Calculated properties

* reaction Ru(chd)(CO)3(g) + 3 N2O(g) → Ru(s) + C6H6(g) + 3 CO2(g) + H2(g) + 3 N2(g), chd: 1,3-cyclohexadiene: CCSD(T) with measured sublimation enthalpies change in enthalpy on reaction, ΔH, at 298 K -9.76 eV